Computed values

FeCoNi (space group Pnma)
functional: MS1
remark: doubtful: it includes the strain energy of another functional's geometry
ΔE_f: 0.00 eV per atom

ScInBr6 (space group Fm-3m)
functional: HSE06 hybrid DFT
ΔE_f: -1.27 eV per atom